DFT results

Compound; System; Functional; Remark; Defect-induced shift in the Si 2p binding energy of the same atom [eV]
SiO2 film on the Si(001) substrate; "Si atom (bonded to 3 O at 1.62 to 1.63 Å and 1 Si at 2.48 Å; 1.2 Å from the defect's centre; 4.9 Å into the amorphous SiO2 from the interface) at an O vacancy (charge 0; 3.9 Å into the amorphous SiO2 from the interface) in a stack"; HSE06 ΔSCF; "atoms' shifts narrowly missed their lab check; one small model of the interface; the frozen core made Si's shifts 12% too large in test molecules"; -0.59